DFT results

compound	space group	method	remark	energy difference ΔE with respect to the R3m phase [meV/atom]
wurtzite SiC	-	PBE	doubtful: it includes the strain energy of another functional's geometry	3.43
ZnS	P63/mmc	vdW-DF-cx	-	181.5
ordered Mg0.5Cd0.5Te	I-42d	PBEsol	-	0.65
ordered Mg0.5Zn0.5O	P3m1	r2SCAN	doubtful: it includes the strain energy of another functional's geometry	-22.30